Crystal; Space group; Functional; Static permittivity
La₂O₂Te; I4/mmm; r²SCAN; 21.5
BaLa₆O₄(PO₄)₄; P1̄; HSE; 15.2